Simulation summary

| Compound | System | Theory | Quadrupole coupling eQVzz/h of ⁶⁹Ga [MHz] | Net spin on the atom (in its Voronoi cell) [electrons] |
|---|---|---|---|---|
| wurtzite GaN | As_N–P_N, charge +1, spin 1/2, about C1 symmetry, nucleus: Ga with 3 N at 1.92 to 1.93 Å and 1 As at 2.29 Å, 2.29 Å from the atom with the most spin, the higher in isotropic coupling's size of 2 such | PBEsol on HSE06 geometries | 12.4 | 0.003 |